- BaSbO3 [R-3]: DFT-HSE06 ΔHf -2.01 eV atom⁻¹
- HfIrGe [P31m], no spin: DFT-r2SCAN ΔHf -0.89 eV atom⁻¹
- Na5LuW4O16 [C2/m]: DFT-r2SCAN volumetric mass density 5.64 g cm⁻³, E_hull (compound itself excluded from the hull) 43 meV atom⁻¹, cohesion energy 5.82 eV atom⁻¹
- La3PbH [Pm-3m]: DFT-PBEsol net magnetization 0.00 μB/atom
- Li3NiNCl [Imm2]: phonons alone in PBEsol, at 300 K electron mean free path at room temperature 62.3 nm
- BaB2O4 [Pbcn]: DFT-r2SCAN net magnetization 0.00 μB/atom
- PdIBr [Pmn2_1]: HSE06+D3 theoretical energy band gap 1.72 eV
- TiWO2(PO4)2 [P4/n]: G0W0 from r2SCAN, before the exciton theoretical QP gap Eg (G₀W₀, no e–h interaction) 4.81 eV